First-principles data

adsorbate-free Mo(110), Si atom (in SiH; bonded to H, and to 4 Mo of the surface) of reacted SiH4 (split into SiH (on Mo) and 3 × H (on Mo)), adsorption density 0.89 nm⁻² by r2SCAN ΔSCF on r2SCAN+rVV10 geometries (remark: its lab check passed, but had no case like this; other products may be lower) → binding energy of the Si 2p3/2 photoemission line (zero at the Fermi level, calibrated using one measured line) 98.90 eV
a-Si$_{3}$N$_{4}$ surface at coverages of 4.3 nm⁻² for NH$_{2}$ and 4.3 nm⁻² for NH, surface Si atom (bonded to 4 N, and to N of the adsorbate; 1.7 Å below the adsorbate-free surface's top heavy atom) beside intact adsorbed N2H4, adsorption density 0.86 nm⁻² by PBEsol ΔSCF on r2SCAN+rVV10 geometries (remark: its lab check passed, but had no case like this; one small patch, and a learned potential made the glass; the surface is metastable, as it has a lower form) → Si 2p3/2 core-electron binding energy (CEBE) from the adsorbate-free substrate's vacuum level on a scale anchored to one measured line 105.26 eV, binding energy offset of the silicon 2p3/2 photoemission peak from the substrate's own peak 0.15 eV
clean (010)-oriented NiSi surface (Pnma convention, b shorter than a and c), surface Si atom (bonded to 4 Ni and Si, and to C of the adsorbate; 0.2 Å above the adsorbate-free surface's top heavy atom) beside reacted AlHMe2 (split into CH4Al (on Ni and Si) and CH3 (on Si)), adsorption density 0.89 nm⁻² by r2SCAN ΔSCF on r2SCAN+rVV10 geometries (remark: its lab check passed, but had no case like this; the thin slab distorts; the surface is metastable, as it has a lower form; other products may be lower) → binding energy of the Si 2p3/2 photoemission line (zero at the Fermi level, calibrated using one measured line) 99.41 eV, binding energy offset of the silicon 2p3/2 photoemission peak from the substrate's own peak -0.15 eV, ΔBE_initial(Si 2p3/2) vs. substrate peak -0.29 eV, final-state (screening) contribution to the Si 2p3/2 binding energy shift from the substrate line 0.14 eV
bare Si(111), with adatoms and rest atoms (2×2), surface Si atom (bonded to 3 Si, and to Hf of the adsorbate; 1.1 Å below the adsorbate-free surface's top heavy atom) beside reacted HfCl4 (split into Cl3Hf (on Si) and Cl (on Si)), adsorption density 0.65 nm⁻² by HSE06 ΔSCF on r2SCAN+rVV10 geometries (remark: its lab check passed, but had no case like this; the real surface's full reconstruction is left out; other products may be lower) → Si 2p3/2 core-electron binding energy (CEBE) from the adsorbate-free substrate's vacuum level on a scale anchored to one measured line 103.90 eV, binding energy offset of the silicon 2p3/2 photoemission peak from the substrate's own peak -0.20 eV
bare (001) surface of C54-TiSi$_{2}$, surface Si atom (bonded to 2 Si and 3 Ti, and to N of the adsorbate; level with the adsorbate-free surface's top heavy atom; one of 2 alike) beside intact adsorbed N2O, adsorption density 0.64 nm⁻² by r2SCAN ΔSCF on r2SCAN+rVV10 geometries (remark: its lab check passed, but had no case like this; the thin slab distorts; the surface is metastable, as it has a lower form; at best metastable, as a reacted form is lower) → binding energy of the Si 2p3/2 photoemission line (zero at the Fermi level, calibrated using one measured line) 99.50 eV, binding energy offset of the silicon 2p3/2 photoemission peak from the substrate's own peak 0.52 eV, ΔBE_initial(Si 2p3/2) vs. substrate peak 0.47 eV, final-state (screening) contribution to the Si 2p3/2 binding energy shift from the substrate line 0.05 eV
silanol-terminated SiO$_{2}$ (α-cristobalite, (101) face) with 4.9 single ≡Si–OH sites per nm², surface Si atom (bonded to 3 O, and to O of the adsorbate; 1.9 Å below the adsorbate-free surface's top heavy atom) beside reacted butanal (turned into C4H9O2 (with OH from the slab, on Si)), adsorption density 0.61 nm⁻² by PBEsol ΔSCF on r2SCAN+rVV10 geometries (remark: its lab check passed, but had no case like this; other products may be lower) → Si 2p3/2 core-electron binding energy (CEBE) from the adsorbate-free substrate's vacuum level on a scale anchored to one measured line 108.19 eV, binding energy offset of the silicon 2p3/2 photoemission peak from the substrate's own peak -0.21 eV
clean CoSi$_{2}$(111) surface with Si–Co–Si trilayer termination, surface Si atom (bonded to 3 Co and 3 Si, and to O of the adsorbate; 0.1 Å below the adsorbate-free surface's top heavy atom) beside intact adsorbed MeOH, adsorption density 0.91 nm⁻² by r2SCAN ΔSCF on r2SCAN+rVV10 geometries (remark: its lab check passed, but had no case like this) → binding energy of the Si 2p3/2 photoemission line (zero at the Fermi level, calibrated using one measured line) 99.61 eV, binding energy offset of the silicon 2p3/2 photoemission peak from the substrate's own peak 0.22 eV, ΔBE_initial(Si 2p3/2) vs. substrate peak 0.28 eV, final-state (screening) contribution to the Si 2p3/2 binding energy shift from the substrate line -0.06 eV
adsorbate-free Ru(0001), Si atom (in SiH; bonded to H, and to 3 Ru of the surface) of reacted SiH3 (split into SiH (on Ru) and 2 × H (on Ru)), adsorption density 0.99 nm⁻² by RPBE ΔSCF on r2SCAN+rVV10 geometries (remark: its lab check passed, but had no case like this; other products may be lower) → binding energy of the Si 2p3/2 photoemission line (zero at the Fermi level, calibrated using one measured line) 98.90 eV
amino-functionalized (001) facet of monoclinic-phase HfO$_{2}$, carrying 3.8 NH$_{2}$ bridges and 3.8 OH bridges per nm², Si atom (in C3H9Si; bonded to 3 C, and to N of the surface) of reacted SiMe3Cl (split into C3H9Si (on N) and Cl (on Hf)), adsorption density 0.95 nm⁻² by PBEsol ΔSCF on r2SCAN+rVV10 geometries (remark: its lab check passed, but had no case like this; the surface is metastable, as it has a lower form; other products may be lower) → Si 2p3/2 core-electron binding energy (CEBE) from the adsorbate-free substrate's vacuum level on a scale anchored to one measured line 105.45 eV
clean AlN(10$\bar{1}$0), Si atom (in C2H7Si; bonded to H and 2 C, and to N of the surface) of reacted SiHMe3 (split into C2H7Si (on Al and N) and CH3 (on Al)), adsorption density 1.08 nm⁻² by r2SCAN ΔSCF on r2SCAN+rVV10 geometries (remark: its lab check passed, but had no case like this; other products may be lower) → Si 2p3/2 core-electron binding energy (CEBE) from the adsorbate-free substrate's vacuum level on a scale anchored to one measured line 106.13 eV
adsorbate-free Ir(111), Si atom (in CH3Cl2Si; bonded to C and 2 Cl, and to Ir of the surface) of reacted SiMeCl3 (split into CH3Cl2Si (on Ir) and Cl (on Ir)), adsorption density 0.98 nm⁻² by r2SCAN ΔSCF on r2SCAN+rVV10 geometries (remark: its lab check passed, but had no case like this; other products may be lower) → binding energy of the Si 2p3/2 photoemission line (zero at the Fermi level, calibrated using one measured line) 100.70 eV
H-terminated Si$_{0.5}$Ge$_{0.5}$(100)-(2×1) (one H per dimer atom), surface Si atom (bonded to H, Si and Ge, and to O of the adsorbate; level with the adsorbate-free surface's top heavy atom) beside reacted AlMe2(OiPr) (inserted into a surface Ge-Si bond), adsorption density 0.82 nm⁻² by PBEsol ΔSCF on r2SCAN+rVV10 geometries (remark: its lab check passed, but had no case like this; one random arrangement of the alloy; other products may be lower) → Si 2p3/2 core-electron binding energy (CEBE) from the adsorbate-free substrate's vacuum level on a scale anchored to one measured line 105.25 eV, binding energy offset of the silicon 2p3/2 photoemission peak from the substrate's own peak 1.17 eV
amorphous Al$_{2}$O$_{3}$ with 7.2 OH groups/nm², Si atom (bonded to 2 H and 2 Cl, and to O of the surface) of intact adsorbed SiH2Cl2, adsorption density 0.90 nm⁻² by r2SCAN ΔSCF on r2SCAN+rVV10 geometries (remark: its lab check passed, but had no case like this; one small patch, and a learned potential made the glass; the surface is metastable, as it has a lower form; a bond of the surface opens) → Si 2p3/2 core-electron binding energy (CEBE) from the adsorbate-free substrate's vacuum level on a scale anchored to one measured line 107.38 eV
4H-SiC(0001) with a monolayer of OH (one on each top Si site) by HSE06 ΔSCF on r2SCAN+rVV10 geometries (remark: an idealized termination) → Si 2p3/2 core-level binding energy of an interior atom about 6 Å below the surface (relative to vacuum, calibrated against one experimental peak) 105.47 eV, C 1s core-level binding energy of an interior atom about 6 Å below the surface (relative to vacuum, calibrated against one experimental peak) 287.85 eV
adsorbate-free Cu(111), Si atom (in CH3Cl2Si; bonded to C and 2 Cl, and to Cu of the surface) of reacted SiMeCl3 (split into CH3Cl2Si (on Cu) and Cl (on Cu)), adsorption density 1.14 nm⁻² by RPBE ΔSCF on r2SCAN+rVV10 geometries (remark: its lab check passed, but had no case like this; other products may be lower) → binding energy of the Si 2p3/2 photoemission line (zero at the Fermi level, calibrated using one measured line) 100.86 eV